Simulation summary

formula & case & method & remark & result \\
\hline
an N vacancy near the interface of Si2N2O on Si(001) & 0.7 Å into the amorphous Si2N2O from interface 2, at a site bonded to 3 Si & HISS & one site in one model; the defect moves or rebonds away from this site; the same calculation in HSE06 missed its lab check & spacing of the (q/q−1) and (q+1/q) charge transition levels, U_eff = ε(q/q−1) − ε(q+1/q), at q = 0 -0.14 eV \\
nitrogen incorporated in place of oxygen in an amorphous In-Zn-O network (In-to-Zn ratio of 1 to 2) & O site, originally CN = 4 with r(Zn–O) = 2.02, 2.04 Å and r(In–O) = 2.09, 2.16 Å & DD-PBE0 & a learned potential made the glass; not checked against measurements, and a related check on crystals missed; a single hole may be bound too weakly; one site in one model & effective correlation energy U_eff -0.15 eV \\
an O vacancy near the interface of SiO2 on Si0.5Ge0.5(001) strained to Si & 0.7 Å into the amorphous SiO2 from interface 2, at a site bonded to 2 Si & TASK & one site in one model; includes a wider rearrangement of the stack; the carrier is trapped on other atoms nearby; not converged with the cell's size; the same calculation in HSE06 missed its lab check & spacing of the (q/q−1) and (q+1/q) charge transition levels, U_eff = ε(q/q−1) − ε(q+1/q), at q = -1 -1.52 eV \\
interstitial H near Si$_3$N$_4$ on polar Al$_{0.25}$Ga$_{0.75}$N faces & 1.4 Å into the amorphous Si3N4 from interface 1, the metal face, (0001), of Al0.25Ga0.75N against Si3N4, bonded to 1 N at charge +1, bonded to 1 Si at charge -1 & DFT-r2SCAN & one site in one model; the defect moves or rebonds away from this site; the H stays a proton, with its electrons on the stack's own atoms; the same calculation in HSE06 missed its lab check & spacing of the (q/q−1) and (q+1/q) charge transition levels, U_eff = ε(q/q−1) − ε(q+1/q), at q = 0 -1.79 eV \\
interstitial O$_2$ in a-InGaZnO$_4$ (cooling rate 270 K/ps) & site next to a void, relaxing at q = 0 to triplet O$_2$ with no O–metal bonds & HISS & a learned potential made the glass; not checked against measurements, and a related check on crystals missed; one site in one model & effective correlation energy U_eff 0.90 eV \\
N on O's site in amorphous In-Ga oxide (In:Ga = 1:2) & at an O site originally bonded to Ga at 1.90 Å, Ga at 1.90 Å, Ga at 1.97 Å, In at 2.54 Å & HSE06 (relaxed in HSE06) & a learned potential made the glass; not checked against measurements, and a related check on crystals missed; one site in one model & effective correlation energy U_eff -0.86 eV \\
H_i near the o-Hf$_{0.5}$Zr$_{0.5}$O$_2$(100)/a-SiO$_2$ interface & 2.7 Å deep in the amorphous SiO$_2$ measured from interface #2, number of bonds: 1 to O for charge +1 e, 1 to Si and 1 to Zr for charge -1 e & HISS & one site in one model; its depth differs with its charge; the same calculation in HSE06 missed its lab check & spacing of the (q/q−1) and (q+1/q) charge transition levels, U_eff = ε(q/q−1) − ε(q+1/q), at q = 0 -4.18 eV \\
interstitial hydrogen near the interface between Si$_4$O$_5$N$_2$ and Si(001) & 5.5 Å into Si from interface 1, 2 Si bonds at q = +1, 1 Si bonds at q = -1 & DFT-HSE06 & one site in one model; its depth differs with its charge; this method missed its lab check & spacing of the (q/q−1) and (q+1/q) charge transition levels, U_eff = ε(q/q−1) − ε(q+1/q), at q = 0 -0.14 eV \\
N-vacancy defect near the interface between SiO$_2$ and GaN(1$\bar{1}$00) & GaN side of interface 2, depth 3.4 Å, 4 Ga first neighbours & DFT-HSE06 & one site in one model; this method missed its lab check & spacing of the (q/q−1) and (q+1/q) charge transition levels, U_eff = ε(q/q−1) − ε(q+1/q), at q = +2 -0.13 eV; spacing of the (q/q−1) and (q+1/q) charge transition levels, U_eff = ε(q/q−1) − ε(q+1/q), at q = +1 2.45 eV; spacing of the (q/q−1) and (q+1/q) charge transition levels, U_eff = ε(q/q−1) − ε(q+1/q), at q = 0 0.13 eV \\
N on O's site in amorphous In-Zn oxide (In:Zn = 1:3) & at an O site originally bonded to Zn at 1.92 Å, Zn at 1.96 Å, Zn at 1.99 Å, Zn at 2.02 Å & DFT-r2SCAN & a learned potential made the glass; not checked against measurements, and a related check on crystals missed; a single hole may be bound too weakly; one site in one model; in a larger cell the conduction band may take its electrons & effective correlation energy U_eff 0.15 eV \\
oxygen interstitial (O_i) in amorphous Ga-Zn oxide with Ga:Zn = 1:2 & peroxide-type site, coordination in charge state 0: O_a (Ga 1.95 Å, Zn 2.07 Å, Zn 2.25 Å), O_b (Zn 2.07 Å, Zn 2.09 Å) & DD-PBE0 & a learned potential made the glass; not checked against measurements, and a related check on crystals missed; a single hole may be bound too weakly; one site in one model & effective correlation energy U_eff -0.23 eV \\
self-trapped holes (a peroxide at charge +2) in amorphous In-Ga-Zn oxide (In:Ga:Zn = 3:1:2) & on atoms within a few Å of an O site at the top of the valence band, originally bonded to Zn at 1.93 Å, Zn at 1.95 Å, Zn at 2.12 Å, In at 2.22 Å & DFT-HSE06 & a learned potential made the glass; not checked against measurements, and a related check on crystals missed; a single hole may be bound too weakly; one site in one model & effective correlation energy U_eff -0.02 eV \\
interstitial O near the interface of amorphous Al2O3 on amorphous InGa3Zn2O8 & 0.9 Å into the amorphous InGa3Zn2O8 from interface 2, bonded to 1 Al + 1 Ga + 1 O at charge +2, bonded to 1 Ga + 1 In + 1 Zn at charge -2 & DFT-HSE06 & one site in one model; includes a wider rearrangement of the stack; the defect moves or rebonds away from this site; not converged with the cell's size; its depth differs with its charge; this method missed its lab check & spacing of the (q/q−1) and (q+1/q) charge transition levels, U_eff = ε(q/q−1) − ε(q+1/q), at q = 0 1.38 eV; spacing of the (q/q−1) and (q+1/q) charge transition levels, U_eff = ε(q/q−1) − ε(q+1/q), at q = -1 -0.92 eV \\
interstitial molecular O$_2$ in amorphous indium gallium oxide (In:Ga = 1:5) & site next to a void, relaxing at q = 0 to triplet O$_2$ with no O–metal bonds & HSE06 (relaxed in HSE06) & a learned potential made the glass; not checked against measurements, and a related check on crystals missed; one site in one model; includes a lasting rearrangement of the glass & effective correlation energy U_eff 0.38 eV \\
N on O's site in amorphous Ga-Zn oxide (Ga:Zn = 2:1) & at an O site originally bonded to Ga at 1.85 Å, Ga at 1.90 Å, Ga at 1.90 Å & DFT-HSE06 & a learned potential made the glass; not checked against measurements, and a related check on crystals missed; a single hole may be bound too weakly; one site in one model & effective correlation energy U_eff -0.49 eV \\
nitrogen-on-oxygen substitutional defect in amorphous indium-gallium-zinc oxide (In:Ga:Zn molar ratio of 4:2:3) & oxygen site, original nearest neighbors: Ga 1.85 Å, In 2.09 Å, In 2.14 Å & HISS & a learned potential made the glass; not checked against measurements, and a related check on crystals missed; a single hole may be bound too weakly; one site in one model; includes a lasting rearrangement of the glass & effective correlation energy U_eff 1.28 eV \\
interstitial O in amorphous In-Ga-Zn oxide (In:Ga:Zn = 4:1:1) & at a site where it rests at charge 0 as a peroxide ion, with O bonded to In at 2.21 Å, In at 2.24 Å, and O bonded to In at 2.16 Å, In at 2.19 Å, In at 2.36 Å & DD-PBE0 & a learned potential made the glass; not checked against measurements, and a related check on crystals missed; a single hole may be bound too weakly; one site in one model; includes a lasting rearrangement of the glass & effective correlation energy U_eff -0.80 eV \\
amorphous Ga$_2$O$_3$ containing an O_i defect & site where the 0 charge state forms a peroxide anion, each O coordinated to two Ga, at 1.93 and 2.05 Å for one O and 1.85 and 2.02 Å for the other & DFT-HSE06 & a learned potential made the glass; not checked against measurements, and a related check on crystals missed; a single hole may be bound too weakly; one site in one model & effective correlation energy U_eff -0.75 eV \\
self-trapped holes (a peroxide at charge +2) in amorphous In-Zn oxide (In:Zn = 1:5) & on atoms within a few Å of an O site at the top of the valence band, originally bonded to Zn at 1.89 Å, Zn at 1.91 Å, Zn at 1.93 Å & HSE06 (relaxed in HSE06) & a learned potential made the glass; not checked against measurements, and a related check on crystals missed; one site in one model & effective correlation energy U_eff -0.21 eV \\
near-interface N DB (backed by 2 Si) in the SiO$_2$/Si$_3$N$_4$ stack & 6.0 angstroms inside the Si$_3$N$_4$ (amorphous) from interface 2 & DFT-HSE06 & one site in one model; this method missed its lab check & spacing of the (q/q−1) and (q+1/q) charge transition levels, U_eff = ε(q/q−1) − ε(q+1/q), at q = 0 1.19 eV \\
near-interfacial silicon vacancy in a SiO$_2$/Si$_{0.75}$Ge$_{0.25}$ heterostructure ((110) orientation, Si$_{0.75}$Ge$_{0.25}$ strained in plane to match silicon) & 4.5 Å into Si$_{0.75}$Ge$_{0.25}$ from interface 2, local environment 1 Ge + 3 Si & HISS & one site in one model; a nearby site is lower; a lower state of another sort isn't counted; a broken-symmetry spin state; the same calculation in HSE06 missed its lab check & spacing of the (q/q−1) and (q+1/q) charge transition levels, U_eff = ε(q/q−1) − ε(q+1/q), at q = -1 0.41 eV \\
oxygen interstitial near the heterointerface of an amorphous Al$_2$O$_3$ film on amorphous InGaZnO$_4$ & 1.5 Å deep in the amorphous InGaZnO$_4$ measured from interface #1, number of bonds: 1 to O for charge +2 e, 1 to Al and 1 to Ga for charge -2 e & TASK & one site in one model; includes a wider rearrangement of the stack; the defect moves or rebonds away from this site; not converged with the cell's size; its depth differs with its charge; the same calculation in HSE06 missed its lab check & spacing of the (q/q−1) and (q+1/q) charge transition levels, U_eff = ε(q/q−1) − ε(q+1/q), at q = -1 -2.38 eV \\
single Si vacancy in the near-interface region of SiO$_2$ on (110)-oriented Si & Si side of interface 1, 6.7 Å in, site bound to 4 Si & TASK & one site in one model; the same calculation in HSE06 missed its lab check & spacing of the (q/q−1) and (q+1/q) charge transition levels, U_eff = ε(q/q−1) − ε(q+1/q), at q = 0 0.72 eV \\
H interstitial near where pseudomorphic Al$_{0.25}$Ga$_{0.75}$N meets the (0001) face of GaN & 2.7 Å into the GaN from interface 1, the Ga face, (0001), of GaN against Al0.25Ga0.75N, bonded to 1 Ga + 1 N at charge +1, bonded to 3 Ga at charge -1 & DFT-HSE06 & one site in one model; this method missed its lab check & spacing of the (q/q−1) and (q+1/q) charge transition levels, U_eff = ε(q/q−1) − ε(q+1/q), at q = 0 -1.67 eV \\